When stannite Cu₂CoSnS₄ is calculated with r²SCAN and PBEsol+U (remark: signs depend on the cell's orientation), the piezoelectric coefficient e14 is -0.05 C m⁻² and the piezoelectric coefficient e36 is 0.01 C m⁻².
We ran PBEsol+U on melilite-type Eu₂MnSi₂O₇ (remark: signs depend on the cell's orientation) and found that its piezoelectric coefficient e14 is -0.02 C m⁻² and its piezoelectric coefficient e36 is -0.14 C m⁻².
When YInWO₆ (P4₂nm) is calculated with r²SCAN (remark: signs depend on the cell's orientation), the piezoelectric coefficient e15 is 0.32 C m⁻², the piezoelectric coefficient e31 is 0.50 C m⁻² and the piezoelectric coefficient e33 is 0.01 C m⁻².
We ran r²SCAN and HSE06 on MnGa2SeS3 (P1) (remark: signs depend on the cell's orientation) and found that its piezoelectric coefficient e21 is -0.01 C m⁻², its piezoelectric coefficient e22 is -0.02 C m⁻², its piezoelectric coefficient e23 is -0.01 C m⁻², its piezoelectric coefficient e24 is 0.00 C m⁻², its piezoelectric coefficient e25 is 0.08 C m⁻² and its piezoelectric coefficient e26 is -0.01 C m⁻².
When GaAl3N4 (P-43m) is calculated with r²SCAN (remark: signs depend on the cell's orientation), the piezoelectric coefficient e14 is 0.46 C m⁻².
We ran r²SCAN on GaPSeS3 (P1) (remark: signs depend on the cell's orientation) and found that its piezoelectric coefficient e11 is 0.02 C m⁻², its piezoelectric coefficient e12 is 0.00 C m⁻², its piezoelectric coefficient e13 is 0.00 C m⁻², its piezoelectric coefficient e14 is 0.03 C m⁻², its piezoelectric coefficient e15 is 0.06 C m⁻² and its piezoelectric coefficient e16 is 0.01 C m⁻².
When CoGaTeO6 (P42nm) is calculated with r²SCAN+U (remark: signs depend on the cell's orientation), the piezoelectric coefficient e15 is -0.17 C m⁻², the piezoelectric coefficient e31 is -0.10 C m⁻² and the piezoelectric coefficient e33 is 0.09 C m⁻².
When BaZn(BO3)F (P-6) is calculated with r²SCAN (remark: signs depend on the cell's orientation), the piezoelectric coefficient e11 is 0.25 C m⁻² and the piezoelectric coefficient e22 is -0.02 C m⁻².
We ran r²SCAN+U and HSE06 on LiVP₂O₇ (P2₁) (remark: signs depend on the cell's orientation) and found that its piezoelectric coefficient e34 is 0.22 C m⁻² and its piezoelectric coefficient e36 is -0.04 C m⁻².
We ran r²SCAN on CuAl₃Se₅ (P1) (remark: signs depend on the cell's orientation) and found that its piezoelectric coefficient e21 is 0.04 C m⁻², its piezoelectric coefficient e22 is 0.00 C m⁻², its piezoelectric coefficient e23 is 0.04 C m⁻², its piezoelectric coefficient e24 is -0.03 C m⁻², its piezoelectric coefficient e25 is -0.08 C m⁻² and its piezoelectric coefficient e26 is 0.02 C m⁻².
When chalcopyrite MgSiN₂ (I4̄2d) is calculated with r²SCAN (remark: signs depend on the cell's orientation), the piezoelectric coefficient e14 is 0.51 C m⁻² and the piezoelectric coefficient e36 is 1.24 C m⁻².
We ran r²SCAN+U and HSE06 on SrLaFeSnO₆ (Pc) (remark: signs depend on the cell's orientation) and found that its piezoelectric coefficient e11 is -0.36 C m⁻², its piezoelectric coefficient e12 is -0.14 C m⁻², its piezoelectric coefficient e13 is 0.10 C m⁻², its piezoelectric coefficient e15 is -0.11 C m⁻², its piezoelectric coefficient e24 is 0.11 C m⁻² and its piezoelectric coefficient e26 is -0.07 C m⁻².
When Ga2Te2Se (Cc) is calculated with r²SCAN+rVV10 and r²SCAN (remark: signs depend on the cell's orientation), the piezoelectric coefficient e11 is 0.19 C m⁻², the piezoelectric coefficient e12 is 0.12 C m⁻², the piezoelectric coefficient e13 is -0.10 C m⁻², the piezoelectric coefficient e15 is 0.05 C m⁻², the piezoelectric coefficient e24 is 0.13 C m⁻² and the piezoelectric coefficient e26 is -0.04 C m⁻².
When Zn₃BeO₄ (I4̄2m) is calculated with r²SCAN (remark: signs depend on the cell's orientation), the piezoelectric coefficient e14 is -0.75 C m⁻² and the piezoelectric coefficient e36 is -0.69 C m⁻².
When BiAsN (Cm) is calculated with r²SCAN+rVV10 and r²SCAN (remark: signs depend on the cell's orientation), the piezoelectric coefficient e11 is -0.06 C m⁻², the piezoelectric coefficient e12 is 0.04 C m⁻², the piezoelectric coefficient e13 is -0.03 C m⁻², the piezoelectric coefficient e15 is 0.03 C m⁻², the piezoelectric coefficient e24 is 0.02 C m⁻² and the piezoelectric coefficient e26 is 0.05 C m⁻².
We ran r²SCAN on RhPS (P2₁3) (remark: signs depend on the cell's orientation) and found that its piezoelectric coefficient e14 is 0.13 C m⁻².
When BiB₂O₄F (P3₂) is calculated with r²SCAN (remark: signs depend on the cell's orientation), the piezoelectric coefficient e11 is -0.04 C m⁻², the piezoelectric coefficient e14 is -0.15 C m⁻², the piezoelectric coefficient e15 is 0.45 C m⁻², the piezoelectric coefficient e22 is -0.10 C m⁻², the piezoelectric coefficient e31 is 0.51 C m⁻² and the piezoelectric coefficient e33 is 1.33 C m⁻².
We ran r²SCAN+rVV10 and r²SCAN on CuZn₂AlTe₄ (I4̄2m) (remark: signs depend on the cell's orientation) and found that its piezoelectric coefficient e14 is -0.03 C m⁻² and its piezoelectric coefficient e36 is -0.04 C m⁻².
When CuH₁₀C₁₀P₂O₂I (C2) is calculated with r²SCAN+rVV10 and r²SCAN (remark: signs depend on the cell's orientation), the piezoelectric coefficient e34 is -0.02 C m⁻² and the piezoelectric coefficient e36 is 0.02 C m⁻².
We ran r²SCAN+rVV10 and r²SCAN on ordered Zr₀.₅Ti₀.₅S₃ (Pm) (remark: signs depend on the cell's orientation) and found that its piezoelectric coefficient e11 is 0.02 C m⁻², its piezoelectric coefficient e12 is 0.00 C m⁻², its piezoelectric coefficient e13 is 0.00 C m⁻², its piezoelectric coefficient e15 is -0.01 C m⁻², its piezoelectric coefficient e24 is 0.05 C m⁻² and its piezoelectric coefficient e26 is 0.01 C m⁻².
We ran r²SCAN on Rb₅Li₆B₁₁O₂₂ (C2) (remark: signs depend on the cell's orientation) and found that its piezoelectric coefficient e14 is 0.07 C m⁻², its piezoelectric coefficient e16 is 0.02 C m⁻², its piezoelectric coefficient e21 is 0.19 C m⁻², its piezoelectric coefficient e22 is -0.03 C m⁻², its piezoelectric coefficient e23 is 0.18 C m⁻² and its piezoelectric coefficient e25 is -0.02 C m⁻².
We ran r²SCAN on Ag₂MgSiSe₃S (Cm) (remark: signs depend on the cell's orientation) and found that its piezoelectric coefficient e11 is -0.03 C m⁻², its piezoelectric coefficient e12 is 0.01 C m⁻², its piezoelectric coefficient e13 is 0.03 C m⁻², its piezoelectric coefficient e15 is -0.19 C m⁻², its piezoelectric coefficient e24 is 0.22 C m⁻² and its piezoelectric coefficient e26 is 0.02 C m⁻².
We ran r²SCAN+rVV10 and r²SCAN on ordered Mg₀.₅Zn₀.₅Se (Pmn2₁) (remark: signs depend on the cell's orientation) and found that its piezoelectric coefficient e15 is -0.16 C m⁻², its piezoelectric coefficient e24 is 0.16 C m⁻², its piezoelectric coefficient e31 is -0.13 C m⁻², its piezoelectric coefficient e32 is 0.16 C m⁻² and its piezoelectric coefficient e33 is -0.02 C m⁻².
We ran r²SCAN+rVV10 and r²SCAN on ordered SnSe₀.₇₅S₀.₂₅ (Pm) (remark: signs depend on the cell's orientation) and found that its piezoelectric coefficient e31 is -0.06 C m⁻², its piezoelectric coefficient e32 is -0.03 C m⁻², its piezoelectric coefficient e33 is 0.34 C m⁻² and its piezoelectric coefficient e35 is 0.02 C m⁻².
When AgZn₃GaS₅ (P1) is calculated with r²SCAN (remark: signs depend on the cell's orientation), the piezoelectric coefficient e21 is 0.01 C m⁻², the piezoelectric coefficient e22 is 0.00 C m⁻², the piezoelectric coefficient e23 is 0.00 C m⁻², the piezoelectric coefficient e24 is -0.01 C m⁻², the piezoelectric coefficient e25 is 0.00 C m⁻² and the piezoelectric coefficient e26 is 0.11 C m⁻².
When CaInGaF₆ (P312) is calculated with r²SCAN (remark: signs depend on the cell's orientation), the piezoelectric coefficient e14 is 0.00 C m⁻² and the piezoelectric coefficient e22 is -0.62 C m⁻².
We ran r²SCAN+rVV10 and r²SCAN on Bi2TeSe2 (R3m) (remark: signs depend on the cell's orientation) and found that its piezoelectric coefficient e15 is -0.23 C m⁻², its piezoelectric coefficient e22 is 0.23 C m⁻², its piezoelectric coefficient e31 is -0.17 C m⁻² and its piezoelectric coefficient e33 is -0.44 C m⁻².
When ZnIn₂SnO₆ (R3) is calculated with r²SCAN (remark: signs depend on the cell's orientation), the piezoelectric coefficient e11 is -0.11 C m⁻², the piezoelectric coefficient e14 is 0.18 C m⁻², the piezoelectric coefficient e15 is -0.24 C m⁻², the piezoelectric coefficient e22 is -0.07 C m⁻², the piezoelectric coefficient e31 is -0.76 C m⁻² and the piezoelectric coefficient e33 is -1.24 C m⁻².
We ran r²SCAN on Nb₂Rh₂GaSb (I4̄2d) (remark: signs depend on the cell's orientation) and found that its piezoelectric coefficient e14 is 0.44 C m⁻² and its piezoelectric coefficient e36 is 0.49 C m⁻².
We ran r²SCAN+U and HSE06 on brownmillerite Ca₂Cr₂O₅ (remark: signs depend on the cell's orientation) and found that its piezoelectric coefficient e15 is -0.27 C m⁻², its piezoelectric coefficient e24 is -0.05 C m⁻², its piezoelectric coefficient e31 is -0.57 C m⁻², its piezoelectric coefficient e32 is -0.25 C m⁻² and its piezoelectric coefficient e33 is 0.22 C m⁻².
When 2H-GaSb is calculated with r²SCAN+rVV10 and r²SCAN (remark: signs depend on the cell's orientation), the piezoelectric coefficient e15 is 0.06 C m⁻², the piezoelectric coefficient e31 is 0.09 C m⁻² and the piezoelectric coefficient e33 is -0.29 C m⁻².
When YBi₂MnO₆ (P1) is calculated with r²SCAN+U and HSE06 (remark: signs depend on the cell's orientation), the piezoelectric coefficient e11 is -0.81 C m⁻², the piezoelectric coefficient e12 is -3.03 C m⁻², the piezoelectric coefficient e13 is -0.81 C m⁻², the piezoelectric coefficient e14 is 0.23 C m⁻², the piezoelectric coefficient e15 is -0.40 C m⁻² and the piezoelectric coefficient e16 is 1.11 C m⁻².